Computed values

intermetallic NbCo₄Ir (space group F4̄3m) was studied in DFT-r2SCAN, where its unscreened plasma energy of free electrons equals 2.95 eV, its lowest plasmon equals 10.44 eV, its plasmonic quality −ε1/ε2 at 633 nm equals 0.01, its sunlight absorbed by an opaque piece equals 37 %, its daylight through a 10 nm film equals 16 % and its mean interband ε2 from 800 to 2500 nm equals 64.
Within DFT-r2SCAN, Ba2SrY2Cu2PtO10 (space group C2/m) is found to have a shear modulus of 53.4 GPa, a Young's modulus of 139 GPa, a Poisson ratio of 0.30, a density of 6.73 g/cm³, a hydrostatic bulk modulus of 111 GPa and a universal anisotropy index of 0.69.
Within DFT-r2SCAN, Zr2V3Fe (space group P63/mmc) is found to have a field gradient Vzz (Zr) of 3.88 ×10²¹ V/m², a field gradient's asymmetry (Zr) of 0.02, a quadrupole coupling size (Zr) of 16.5 MHz, a highest NQR line (Zr) of 4.95 MHz, a field gradient Vzz (V) of -1.64 ×10²¹ V/m² and a field gradient's asymmetry (V) of 0.21.
intermetallic BaMg₅Ga₃ (space group Cmcm) was studied in DFT-r2SCAN, where its mean Bader charge (Ba) equals 1.26 e, its mean Bader charge (Mg) equals 1.38 e and its mean Bader charge (Ga) equals -2.72 e.
RuRb₂I₂Cl₄ (space group C2/m) was studied in r2SCAN+rVV10, where its volume equals 30.9 Å³ per atom.
intermetallic Pd₄Cu₃ (space group R3̄m) was studied in DFT-r2SCAN, where its mean Bader charge (Pd) equals -0.16 e and its mean Bader charge (Cu) equals 0.22 e.
C10H12N2NiO6S2 (space group P-1) was studied in r2SCAN+rVV10, where its gap slope with pressure equals -65.0 meV/GPa, its calculated gap slope with log volume equals 1.46 eV, its calculated least direct gap slope with log volume equals 0.86 eV, its log moment slope with log volume equals -0.05 and its hydrostatic bulk modulus equals 22.4 GPa.
YAsO (space group Imm2) was studied in DFT-r2SCAN, where its mean Bader charge (Y) equals 2.12 e, its mean Bader charge (As) equals -0.68 e and its mean Bader charge (O) equals -1.44 e.
C₈H₁₂Ag₂N₄O₆S (space group C2/c) was studied in r2SCAN+rVV10, where its elastic constant (C11) equals 71.8 GPa, its elastic constant (C12) equals 43.4 GPa, its elastic constant (C13) equals 25.5 GPa, its elastic constant (C22) equals 35.6 GPa, its elastic constant (C23) equals 18.3 GPa and its elastic constant (C33) equals 42.8 GPa.
Within DFT-r2SCAN, intermetallic Ca₂PdPt₂ (space group Immm) is found to have an interband ε2 (3 eV) of 11 and an interband ε2 (5 eV) of 6.7.
intermetallic LaFeGa₂ (space group Cmcm) was studied in DFT-r2SCAN, where its field gradient Vzz (La) equals 9.00 ×10²¹ V/m², its field gradient's asymmetry (La) equals 0.36, its quadrupole coupling size (La) equals 44.8 MHz, its highest NQR line (La) equals 9.48 MHz, its field gradient Vzz (Fe) equals -3.72 ×10²¹ V/m² and its field gradient's asymmetry (Fe) equals 0.71.
Within DFT-r2SCAN, intermetallic MnAu₆Zn (space group C2/m) is found to have a sizes of spin moments (with spin-orbit coupling, Mn) of 4.30 μB.